Simulation summary

r2SCAN+rVV10 gives the band of the Si-O stretch of O bonded to Si and Zn (mixed with the Zn-O stretch of O bonded to Si and Zn; one mode per cell) at the reacting site before the step Zn-O-H* + Hf(NMe2)4 → Zn-O-Hf(NMe2)3* + HNMe2 (earlier: ZnMe2 binds at O-H and loses Me as CH4, then H2O replaces the grafted group's Me with OH, releasing CH4) on α-cristobalite SiO2(101) surface with 4.9 single silanol groups per nm² (1.6 nm² cell) (remark: such values missed their lab check in r2SCAN+rVV10) a harmonic wavenumber of 1080 cm⁻¹ and a harmonic vibrational frequency upon H-to-D isotopic substitution of 1079 cm⁻¹.